DFT results

Crystal & Case & Theory & Remark & Nuclear quadrupole interaction constant C_Q(¹¹⁵In) [MHz] & EFG asymmetry parameter η \\
\hline
amorphous InZnO_x (In/Zn = 5/1) & In atom (with a share of the trapped electrons; neighbours O at 2.17, 2.25, 2.30, 2.32 and 2.45 Å; nearest metal Zn at 2.79 Å; 3.53 Å from the defect) at interstitial H (charge -1; as a hydroxyl; nearest metals Zn at 2.4 Å, In at 2.6 Å, In at 2.6 Å, In at 2.7 Å and In at 2.9 Å) & LAK on r2SCAN geometries & such values missed their lab check, which had only other elements; a learned potential made the glass; metals trap two of the electrons, and in HSE06 such forms are almost never as stable as charge +1; includes a lasting rearrangement of the glass & -314 & 0.04 \\
In-Ga-Zn oxide (amorphous, 3:1:1 metal atomic ratio) & In atom (bonded to 5 O; 3.49 Å from the defect) at an O vacancy (charge +2; the missing O was bonded to 4 In; nearest metals In at 2.2 Å, In at 2.4 Å, In at 2.5 Å, In at 2.8 Å and Zn at 3.3 Å) & r2SCAN & such values missed their lab check, which had only other elements; a learned potential made the glass; includes a lasting rearrangement of the glass & -353 & 0.40 \\
amorphous In-Zn oxide (In:Zn = 2:1) & In atom (bonded to 5 O; to 6 O without the defect; 2.49 Å from the defect) at an O vacancy holding one H (charge -1; as H on metal; the missing O was bonded to 4 In; nearest metals In at 1.7 Å, In at 2.4 Å, In at 2.5 Å, In at 2.5 Å and Zn at 2.8 Å) & r2SCAN & such values missed their lab check, which had only other elements; a learned potential made the glass; it may ionize in a larger cell; metals trap two of the electrons, and in HSE06 such forms are almost never as stable as charge +1; includes a lasting rearrangement of the glass & 287 & 0.56 \\